{"formula": "TiN(111), with a full layer of F in the places of the next N versus amorphous SiO2 with 4.1 OH per nm²", "case": "initial uptake of tricarbonyl(trimethylenemethane)ruthenium after the inhibitor (dimethylamino)trimethylsilane (100 Pa; a layer with a one-molecule gap in each cell wherever it stays), p_precursor = 10 Pa", "xc": "transition-state theory on r2SCAN+rVV10 (no better than guessing on published processes)", "remark": "this method missed its lab check on sticking probabilities; first steps on ideal surfaces, not a film's selectivity; one patch of a glass that a learned potential made; the limits are for a further step that takes 1 s or no time; the reference surface relaxed to a lower form; the slab has a lower form; this approach missed its lab check on selectivity; uptake on F-covered TiN may be too high; uptake on SiO2 is rough", "lower limit of log10 of the uptake rate on F-covered TiN over that on SiO2 (250 °C)": -2.4, "upper limit of log10 of the uptake rate on F-covered TiN over that on SiO2 (250 °C)": -0.6}